Simulation summary

1. Nb₃LiNa₂O₆ in Cm: r²SCAN theoretical band gap 1.79 eV
2. ZnPd₂Y in Fm-3m: r2SCAN-L density of states within about 0.2 eV of the Fermi level 0.534 states/eV per atom, mean Fermi velocity 6.923 10⁵ m/s
3. ordered AlP₀.₅Sb₀.₅ in Pmc2₁, (001)-plane biaxial strain: +0.5%: HSE06 theoretical smallest direct gap 1.448 eV
4. NaLaOS in P4/nmm: SevenNet-l3i5 (machine-learned potential) volume 20.0 Å³/atom
5. V₃NbTi₂N₆ in R3: MS-PBEl (remark: doubtful: it includes the strain energy of another functional's geometry) formation energy -1.08 eV/atom
6. FeLiF₄ in Cmmm: PBEsol magnetic moment 0.00 μB/atom
7. LiSbSe₂ in R-3m: r²SCAN volume 23.1 Å³/atom
8. Cu₃V in Fm-3m: MACE-MPA-0 (machine-learned potential) shear modulus (Hill average) 43.91 GPa, Young's modulus (Hill average) 119.0 GPa, Poisson's ratio (Hill average) 0.355
9. Ga₂InPAs₂ in Imm2: PBEsol (remark: without LO-TO splitting) highest zone-center phonon 330 cm-1
10. B₄PAsSb₂ in Pmm2: PBEsol volume 15.0 Å³/atom
11. In₃Co₂Nb₃ in P-62m: PBEsol+DMFT largest lasting moment of a d shell in the paramagnet 0.557 μB, largest instantaneous moment of a d shell 1.766 μB, mass enhancement of the quasiparticles 1.710
12. ZnGa2HfN4 in I-42m: PET-OMat-S (machine-learned potential) lowest optical phonon at the zone centre (negative if imaginary) 152.9 cm⁻¹